Computed values

We ran LDA on CdHfN2 (I4_1/amd, No. 141) and found that its electron band mass is 0.23 mₑ.

When TiMoSi3C5 (P3m1, No. 156) is calculated with r2SCAN, the volume per atom is 11.4 A^3/atom.